ωB97M-V//PBE0-D3(BJ) run on the gas-phase reaction Ni(PF3)4 → Ni(PF3)3 + PF3 (remark: this method missed its lab check) finished: reaction Gibbs energy, ΔrG, at T = 500 K and p = 1 bar = 38 kJ/mol, reaction Gibbs energy, ΔrG, at T = 700 K and p = 1 bar = -4 kJ/mol